{"compound": "polar o-phase (Pca21) Hf₀.₅Zr₀.₅O₂ (011) film with 8 layers of metal ions and vacuum on both sides", "system": "polarization along c, alternating Hf and Zr planes, 1 O replaced by NH per 37 Å² cell on each surface", "method": "r2SCAN+rVV10", "remark": "not checked against measurements; it may have no barrier to the lower form; only metastable", "mean d(M–O_2c) at the P⁻ surface [Å]": 2.05, "Bader charge averaged over O atoms bound to 2 cations on the face with negative polarization charge [e]": -1.31, "mean d(M–O_3c) at the P⁻ surface [Å]": 2.12, "Bader charge averaged over O atoms bound to 3 cations on the face with negative polarization charge [e]": -1.31, "mean distance from OH to its 2 neighboring cations at the surface with negative polarization charge [Å]": 2.22, "average Bader charge of OH coordinated to 2 cations on the negatively polarized surface [e]": -0.72}
{"compound": "a free-standing (001) film of 6 cation layers cut from tetragonal (P42/nmc) HfO2", "system": "indexed on a 3.6 × 3.6 × 5.2 Å cell, at +3% biaxial strain, bare", "method": "r2SCAN+rVV10", "remark": "not checked against measurements; it may have no barrier to the lower form; only metastable", "mean cation–O bond length for 2-coordinate O at the surface [Å]": 2.02, "average q_Bader of surface O bound to 2 cations [e]": -1.28, "mean cation–O bond length for 3-coordinate O at the surface [Å]": 2.07, "average q_Bader of surface O bound to 3 cations [e]": -1.31}
{"compound": "freestanding (110)-oriented rutile GeO₂ (P42/mnm) film 4 cation layers thick", "system": "oxygen added in peroxide form, 1 O per side in a 36 Å² (2×1) cell", "method": "r2SCAN+rVV10", "remark": "not checked against measurements", "mean cation–O bond length for 2-coordinate O at the surface [Å]": 1.79, "average q_Bader of surface O bound to 2 cations [e]": -1.19, "mean cation–O bond length for 3-coordinate O at the surface [Å]": 1.92, "average q_Bader of surface O bound to 3 cations [e]": -1.26, "mean bond length of peroxide O bound to 1 cation (at the surface) [Å]": 1.94, "mean Bader charge of peroxide O bound to 1 cation (at the surface) [e]": -0.52}